Compound; System; Functional; Remark; Ir 4f7/2 core-level binding energy relative to E_F (calibrated against one experimental peak) [eV]; Ir 4f7/2 BE shift from the substrate signal [eV]
bare Ir(111); "surface Ir atom (bonded to 9 Ir, and to C of the adsorbate; 0.2 Å above the adsorbate-free surface's top heavy atom) beside intact adsorbed CoCp(CO)2, coverage 0.98 per nm²"; RPBE ΔSCF on r2SCAN+rVV10 geometries; "its lab check passed, but had no case like this; partly dissociated, with a bond stretched by over 18%; at best metastable, as a reacted form is lower"; 60.85; 0.04